{"compound": "InSb(P2O7)2", "space_group": "Pna21", "method": "DFT (r2SCAN)", "Fröhlich polaron constant α of conduction electrons": 2.99, "stabilisation energy of the electron polaron [meV]": 221, "polaronic electron mass [m0]": 1.9, "average longitudinal optical (LO) phonon energy [meV]": 71}
{"compound": "BaIrGe3", "space_group": "I4mm, tetragonal", "method": "DFT (r2SCAN)", "plasma energy ħω_p along a [eV]": 3.6, "ħω_p,c [eV]": 4.4}
{"compound": "Sr2SnS3F2", "space_group": "Pnma, orthorhombic", "system": "temperature: 300 K", "method": "DFT (r2SCAN)", "frequency ω at which the normalized cumulative κ_L reaches 50% [cm⁻¹]": 45, "frequency ω at which the normalized cumulative κ_L reaches 90% [cm⁻¹]": 141}
{"compound": "BaSbF5", "space_group": "Pbcm, orthorhombic", "system": "holes", "method": "r2SCAN + spin-orbit coupling", "Seebeck coefficient α for a doping density of 1e+18/cm³ at 900 K [μV K⁻¹]": 758, "Seebeck coefficient α for a doping density of 1e+19/cm³ at 900 K [μV K⁻¹]": 559, "Seebeck coefficient α for a doping density of 1e+20/cm³ at 900 K [μV K⁻¹]": 362, "Seebeck coefficient α for a doping density of 1e+21/cm³ at 900 K [μV K⁻¹]": 174}